| Formula | Symmetry | Functional | Frequency of the lowest Γ-point optical mode (negative values denote imaginary frequencies) [1/cm] |
|---|---|---|---|
| In2B2Al3Sb7 | #160 | PET-OMat-S+D3(BJ) (machine-learned potential) | 22.48 |
| LiGeBiS3 | #156 | DFT (PBEsol) | 60.39 |
| intermetallic Hf5Al | #189 | DFT (PBEsol) | 82.59 |
| HfTi3MoC5 (hafnium titanium molybdenum carbide) | #160 | PET-OMat-S (machine-learned potential) | 90.32 |